Computed values

* MgInAlTe4 [I-4]: r²SCAN+rVV10 and r²SCAN largest thickness-shear coupling k² 0.9 %, highest e_31,f under substrate clamping 0.15 C m⁻², max. energy harvesting FoM 0.24 GPa